First-principles data

Formula & Space group & Case & Method & Atomic volume [Å^3/atom] \\
\hline
rhombohedral CdCr$_{2}$VO$_{6}$ & R3 & +1% uniaxial strain parallel to [11$\bar{2}$0] & MACE-MPA-0 (machine-learned potential) & 11.1 \\
hexagonal WMo$_{2}$Se$_{6}$ & P$\bar{6}$m2 & +3% (0001) biaxial strain & PET-OMAD-S+D3(BJ) (machine-learned potential) & 20.2 \\
orthorhombic Sn$_{4}$S$_{3}$Te & Amm2 & +0.8% (100) biaxial strain & mBEEF & 27.7 \\
trigonal In$_{5}$GaSb$_{6}$ & P3m1 & - & PBEsol & 33.6 \\
Ti5VAlC3 & R3m & +1% uniaxial strain along [0001] & PBEsol & 12.7 \\
tetragonal Ba$_{2}$Mg$_{2}$As$_{2}$O & I4/mmm & - & PBEsol & 23.1 \\
TlInB2O6 & R-3 & - & PET-OMAD-S (machine-learned potential) & 11.0 \\
tetragonal Ni$_{6}$CuAgAl$_{4}$ & I4/mmm & - & HSEsol & 11.7 \\